First-principles data

| Crystal | System | Theory | Result |
|---|---|---|---|
| gaseous HfEtCl⁻ | doublet, anion of: chloro(ethyl)hafnium | ωB97X-D3(BJ) | stockholder (Hirshfeld) charge on Hf -0.20 e; ethyl group Hirshfeld charge q(Et) -0.42 e; stockholder (Hirshfeld) charge on Cl -0.39 e; Hirshfeld spin on Hf 0.97; Hirshfeld spin population on the ethyl ligand 0.03; Hirshfeld spin on Cl 0.01 |
| gaseous Hf(OtBu)3⁻ | singlet, anion of: tris(tert-butoxo)hafnium | ωB97X-D3(BJ) | stockholder (Hirshfeld) charge on Hf 0.20 e; Hirshfeld charge on each tert-butoxo ligand -0.40 e |
| gaseous HfCl2(NMe2)⁺ | singlet, cation of: dichloro(dimethylamido)hafnium | ωB97X-D3(BJ) | stockholder (Hirshfeld) charge on Hf 1.05 e; q_Hirshfeld per Cl atom -0.08 e; Hirshfeld charge on the NMe2 ligand 0.11 e |
| gaseous Hf(OiPr)2⁻ | doublet, anion of: diisopropoxohafnium | ωB97X-D3(BJ) | stockholder (Hirshfeld) charge on Hf -0.16 e; Hirshfeld charge on each isopropoxo ligand -0.42 e; Hirshfeld spin on Hf 0.99; Hirshfeld spin population on each isopropoxo ligand 0.01 |
| gaseous HfCl4(SMe2)⁺ | doublet, cation of: tetrachloro(dimethyl sulfide)hafnium | ωB97X-D3(BJ) | stockholder (Hirshfeld) charge on Hf 0.67 e; lowest Hirshfeld partial charge on any Cl atom -0.14 e; most positive Hirshfeld charge on a single Cl atom -0.10 e; Hirshfeld charge on the dimethyl sulfide ligand 0.82 e; Hirshfeld spin on Hf 0.01; lowest Hirshfeld atomic spin density among the Cl atoms 0.00 |
| gaseous HfS⁻ | doublet, anion of: hafnium monosulfide | ωB97X-D3(BJ) | stockholder (Hirshfeld) charge on Hf -0.33 e; stockholder (Hirshfeld) charge on S -0.67 e; Hirshfeld spin on Hf 1.01; Hirshfeld spin on S -0.01 |
| gaseous HfCl4⁺ | doublet, cation of: hafnium tetrachloride | ωB97X-D3(BJ) | stockholder (Hirshfeld) charge on Hf 0.85 e; lowest Hirshfeld partial charge on any Cl atom -0.05 e; most positive Hirshfeld charge on a single Cl atom 0.13 e; Hirshfeld spin on Hf -0.01; lowest Hirshfeld atomic spin density among the Cl atoms 0.00; maximum Hirshfeld spin population ρs(Cl) 0.50 |
| gaseous HfCpH⁺ | doublet, cation of: (cyclopentadienyl)hydridohafnium | ωB97X-D3(BJ) | stockholder (Hirshfeld) charge on Hf 0.92 e; cyclopentadienyl Hirshfeld charge q(Cp) 0.20 e; Hirshfeld charge q of the H atom bonded only to the central Hf -0.13 e; Hirshfeld spin on Hf 0.87; Hirshfeld spin population of the cyclopentadienyl (Cp) group 0.12; Hirshfeld spin on the terminal H bound directly to the central Hf 0.01 |